First-principles data

Q: What does r²SCAN+D4 give for a 2D sheet of ZnCaAsCl [R-3m] (2 layers)?
A: The ionization energy is 5.04 eV.

Task: estimate the DFT (r2SCAN) result for the (001) facet of KGaH2 (potassium gallium hydride) [Cmcm] (13.5 Å film).
Answer: ionization energy 2.84 eV